First-principles data

Formula & System & Theory & N(E) within ~0.2 eV of E_F [states/eV per atom] & Spin polarisation of the electronic states near the Fermi level [%] & Highest spin magnetic moment among all atomic sites [Bohr magnetons] \\
\hline
Rb2NaMnF6 & (100) film, about 12 Å thick, with Br for the outermost F & PBEsol & 0.171 & 77.41 & 3.716 \\